Within r2SCAN+rVV10, Bi₅Ca (Cmmm, #65) is found to have a states at Fermi level with spin-orbit coupling of 0.44 per eV per atom.
Within r2SCAN+U, B₂Ba₂Fe₂MgO₁₈P₄ (P1, #1) is found to have a formation energy of -2.73 eV per atom.
PdSr₄Zn₃ (Pmm2, #25) was studied in r²SCAN, where its shear modulus equals 12.8 GPa, its Young's modulus equals 33.3 GPa, its Poisson ratio equals 0.30, its density equals 4.47 g/cm³, its hydrostatic bulk modulus equals 27.9 GPa and its universal anisotropy index equals 1.0.
H₆N₄O₄Pt (C2/m, #12) was studied in r2SCAN+rVV10, where its electron mass (along b) equals 1.4 m_e, its electron mass (at 11° from a) equals 2.3 m_e and its electron mass (at 11° from the normal to the ab plane) equals 5.8 m_e.
CoGeLa (P4/nmm, #129) was studied in r²SCAN, where its elastic constant (C11) equals 134 GPa, its elastic constant (C12) equals 20.1 GPa, its elastic constant (C13) equals 40.7 GPa, its elastic constant (C33) equals 91.2 GPa, its elastic constant (C44) equals 21.3 GPa and its elastic constant (C66) equals 62.1 GPa.
GeMg₂Ru₅Si₂ (P4/mbm, #127) was studied in r²SCAN, where its nearest neighbours (Ru–Si) equals 2.35 Å, its nearest neighbours (Ru–Ge) equals 2.55 Å and its nearest neighbours (Mg–Si) equals 2.74 Å.
Ti2PtAl3 (Cmmm) was studied in r²SCAN, where its elastic constant (C44) equals 95.0 GPa, its elastic constant (C55) equals 120 GPa and its elastic constant (C66) equals 108 GPa.
Within r²SCAN, Gd2ZnGa3 (Cm) is found to have a mean Bader basin volume (Gd) of 19.1 Å³, a mean Bader basin volume (Zn) of 18.6 Å³ and a mean Bader basin volume (Ga) of 21.5 Å³.
Within r²SCAN, Al₅Ni₂Ti₄ (P2/m, #10) is found to have a mean Bader basin volume (Ti) of 11.2 Å³, a mean Bader basin volume (Ni) of 17.8 Å³ and a mean Bader basin volume (Al) of 17.7 Å³.
CrITe (P3m1, #156) was studied in r2SCAN+rVV10, where its energy above hull equals 0.0 meV/atom, its cohesive energy equals 3.11 eV/atom, its density equals 5.75 g/cm³ and its formation energy with spin-orbit coupling equals -0.529 eV/atom.
AgBr₆K₂La (P2₁/c, #14) was studied in r2SCAN+rVV10, where its energy above hull equals 52 meV/atom, its cohesive energy equals 3.59 eV/atom and its density equals 4.08 g/cm³.
Fe₃Ni (P4/mmm, #123) was studied in r²SCAN, where its colour CIELAB (L*) equals 78, its colour CIELAB (a*) equals 2, its colour CIELAB (b*) equals -3 and its colour CIELAB (C*) equals 3.
Within r²SCAN, AgMgSr (P6̄2m, #189) is found to have a volume of 28.0 Å³ per atom.
Within r2SCAN+rVV10 shifted to the HSE06 gap, ordered Cs₀.₅K₁.₅O (Pn3̄m, #224) is found to have a direct absorption at 589 nm of 0.00 per μm and an efficiency of an ideal solar cell 0.5 μm thick by direct absorption of 0.9 %.
PtPb2 (I4/mcm) was studied in r²SCAN, where its interband ε2 (3 eV) equals 17 and its interband ε2 (5 eV) equals 7.3.
Within r²SCAN, BaPb3-type Al₃Y is found to have a unscreened plasma energy of free electrons of 4.15 eV, a least unscreened plasma energy over polarisations of 4.02 eV, a lowest plasmon of 14.85 eV, a sunlight absorbed by an opaque piece of 38 %, a daylight through a 10 nm film of 14 % and a width of hyperbolic range of 0.00 eV.
Within r²SCAN, Pd12AgSn3 (P4/mmm) is found to have an absorption of a small sphere in water (400 to 700 nm) of 16 μm²/μm³ and an absorption of a small sphere in water (700 to 1350 nm) of 3.5 μm²/μm³.
Ag₂GaSr₄ (R3̄m, #166) was studied in r²SCAN, where its interband ε2 (0.5 eV) equals 40, its interband ε2 (0.75 eV) equals 43, its interband ε2 (1 eV) equals 44, its interband ε2 (1.25 eV) equals 28, its interband ε2 (1.5 eV) equals 18 and its interband ε2 (2 eV) equals 6.4.
CaIn₄Ni₂Y (Amm2, #38) was studied in r²SCAN, where its resistivity times mean free path along worst axis equals 19.6 ×10⁻¹⁶ Ω m².
C₅H₁₂BaCl₂O₁₁P₂ (C2/m, #12) was studied in r2SCAN + spin-orbit coupling, where its valence spin splitting equals 0.00 meV, its valence spin splitting coefficient α equals 0.00 eV Å, its conduction spin splitting equals 0.00 meV and its conduction spin splitting coefficient α equals 0.00 eV Å.
HfNiIrPt (Pmmm) was studied in r²SCAN, where its colour CIELAB (L*) equals 78, its colour CIELAB (a*) equals 1, its colour CIELAB (b*) equals -6 and its colour CIELAB (C*) equals 6.
Within r²SCAN, Au₁₁GeSr (C2/m, #12) is found to have a states at the Fermi level per eV per atom of its element (Sr 4d) of 0.30, a states at the Fermi level per eV per atom of its element (Au 5d) of 0.080, a states at the Fermi level per eV per atom of its element (Ge 4s) of 0.095 and a states at the Fermi level per eV per atom of its element (Ge 4p) of 0.46.
Within r²SCAN, Ag₇NO₁₁ (Fmm2, #42) is found to have a unscreened plasma energy of free electrons of 2.28 eV, a least unscreened plasma energy over polarisations of 2.10 eV, a lowest plasmon of 4.84 eV, a width of clear window above plasmon of 0.00 eV, a sunlight absorbed by an opaque piece of 62 % and a daylight through a 10 nm film of 37 %.
Al₈MnRh₂ (Immm, #71) was studied in r²SCAN, where its bulk modulus equals 131 GPa.